According to HSE06 on r2SCAN geometries, a Zn atom (bonded to 3 O; to 4 O without the defect; 2.13 Å from the defect) at an O vacancy (charge +2; the missing O was bonded to 2 Ga and 3 Zn; nearest metals Zn at 2.1 Å, Ga at 2.2 Å, Zn at 2.4 Å, Zn at 2.4 Å and Ga at 2.8 Å) in reduced-density amorphous InGaZnO4 (ρ = 5.53 g cm⁻³) (remark: such values missed their lab check; a learned potential made the glass; includes a lasting rearrangement of the glass) has a ⁶⁷Zn C_Q of 49.0 MHz.